{"formula": "Au2BiCu2Sn3", "sg": "No. 156", "case": "neutral Cu antisite on the Au site (next to 3 Bi, 2 Cu and 3 Sn), vs. pure elements, 32 atoms/cell", "xc": "PBEsol", "defect formation energy [eV]": 0.4}
{"formula": "AsSbSnZn", "sg": "No. 9", "xc": "optB86b-vdW", "calculated E_gap [eV]": 0.0}
{"formula": "CsRbSb2S4", "sg": "C2", "case": "(100) surface, 7.9 Å film", "xc": "r2SCAN", "E_vac − E_CBM [eV]": 1.8}
{"formula": "SrAl2As2", "sg": "R-3m", "case": "Ge substituting for Al, 1 in 14", "xc": "LDA", "remark": "doubtful", "net spin magnetization integrated over the cell [μ_B]": 0.000, "maximum site-projected spin moment [μ_B]": 0.000}
{"formula": "AgI2Tl", "sg": "No. 140", "case": "neutral I self-interstitial, 32-atom host supercell", "xc": "HSE06", "calculated widest band gap in the vicinity of the Fermi level [eV]": 1.123, "calculated occupied-unoccupied gap [eV]": 1.123, "net spin magnetization integrated over the cell [μ_B]": 1, "maximum site-projected spin moment [μ_B]": 0.333}
{"formula": "Cu2GeTe3", "sg": "Fdd2", "case": "neutral Te vacancy (site 3 of 3), 24-atom cell, from the pure elements", "xc": "r2SCAN", "defect formation energy [eV]": 1.5}
{"formula": "AgCaS4Ta", "sg": "No. 63", "case": "La dopant on a Ca site, 1 in every 4 substituted", "xc": "r2SCAN", "lattice parameter a [Å]": 7.706, "b-axis length [Å]": 11.33, "cell parameter along the c axis [Å]": 8.191, "average distance from the impurity site to the 6 nearest atoms [Å]": 2.879, "volume change per atom [%]": 1.157}
{"formula": "La2ScFeO6", "sg": "P-1", "case": "neutral Li interstitial, 30-atom cell, from the pure elements", "xc": "HSE06", "remark": "not the ground state; doubtful: it includes the strain energy of another functional's geometry", "defect formation energy [eV]": 2.2}
{"formula": "Na2PtS2", "sg": "Immm", "case": "(010) surface, 9.9 Å film", "xc": "mTASK", "E_vac − E_CBM [eV]": 4.2}
{"formula": "Nb2W2S7Te", "sg": "P3m1", "case": "neutral S-on-W antisite (site 2 of 2), 36-atom cell", "xc": "r2SCAN+D3(BJ)", "remark": "doubtful: the cells may differ in a second way, such as a distortion that only some of them made, so their differences needn't come from the stated change", "largest displacement magnitude among host-lattice atoms [Å]": 0.173}
{"formula": "PbSnTa4Ti2", "sg": "No. 5", "xc": "r2SCAN+SOC", "remark": "doubtful: it includes the strain energy of another functional's geometry", "ΔH_mix relative to Ti6SnPb (F4132) and Ta6SnPb (F4132) [meV/atom]": 15.87}
{"formula": "Se2Te", "case": "ultrathin sheet", "xc": "r2SCAN", "ionization potential [eV]": 5.5}